[r²SCAN+rVV10] Ge4 S7 Sb2 in R-3m, -1% uniaxial strain parallel to [1-100]: lattice constant a = 3.807 Å, lattice constant c = 65.44 Å, density = 4.572 g/cm³, mean distance to the nearest neighbour = 2.654 Å, shortest distance from Ge to its first shell of neighbours = 2.655 Å, longest distance from Ge to its first shell of neighbours = 2.715 Å
[DFT-r2SCAN] Ba1 In2 Mn2 in I4/mmm: volume = 27.3 Å³/atom
[B1WC] In7GaSe4S4 in P3m1: calculated band gap = 1.32 eV
[r²SCAN+rVV10] ordered Mo0.5W0.5Co2Ni in Cmmm, (010) in-plane biaxial strain of -1.2%: volume = 11.2 Å³/atom
[DFT-PBEsol] Be2Mg3Se2Te3 in R3m, -1% biaxial strain in the (0001) plane: hole mass (harmonic mean over directions) = 0.433 m_e, energy relative to the unstrained cell = 1.429 meV/atom, mean in-plane stress, positive in tension = -0.868 GPa
[DFT-r2SCAN] ordered Mg0.25Zn0.75Se in Cm, Cm ordered phase, 46% dissimilar pairs: formation energy = -0.99 eV/atom
[PET-OMat-S (machine-learned potential)] Al1 Cu1 Ti2 in Pmmm, (001) biaxial strain, ε_∥ = +3%, ε_⊥ = 0: energy relative to the unstrained cell = 21.95 meV/atom, mean in-plane stress, positive in tension = 7.147 GPa
[PET-OMAD-S (machine-learned potential)] B6 Ca1 Cr1 V1 in Imm2, (001) in-plane biaxial strain of +1.6%: volume = 9.5 Å³/atom
[DFT-PBEsol] In3 Rh2 Ru1 in I4/mmm, (001) in-plane biaxial strain of +1.5%: density of states within about 0.4 eV of the Fermi level = 0.357 states/eV per atom, energy relative to the unstrained cell = 5.375 meV/atom, mean in-plane stress, positive in tension = 3.679 GPa
[DFT (LDA)] GaNbO4 in C2/m, -0.75% uniaxial strain along [100]: calculated band gap = 3.59 eV
[DFT-r2SCAN] Bi1 Cu1 Sn1 in R-3m, at 6 GPa: calculated band gap = 0.00 eV
[SevenNet-0 (machine-learned potential)] K2ZnSnSe4 in I-42m, on the lattice of Tl2ZnSnSe4: elastic constant C44 = 4.55 GPa, Poisson's ratio (Hill average) = 0.321, longitudinal speed of sound in a polycrystal = 2.581 km/s, transverse speed of sound in a polycrystal = 1.326 km/s, elastic Debye temperature = 144.4 K